Calculated properties

- AuSiP (space group P63mc): r2SCAN+rVV10 theoretical minimum direct band gap 1.20 eV
- Na2AuBi (space group Cmcm): HSE06 hybrid DFT theoretical minimum direct band gap 0.67 eV
- PbMgGeO4 (space group Pnma): HSE06 hybrid DFT theoretical minimum direct band gap 4.20 eV, theoretical fundamental gap including spin–orbit effects 3.91 eV
- Ag2GaTe2I (space group I-4m2): HSE06 hybrid DFT theoretical minimum direct band gap 0.82 eV, ρ 5.68 g cm⁻³, signed distance to the hull of all other phases (positive above) 30 meV per atom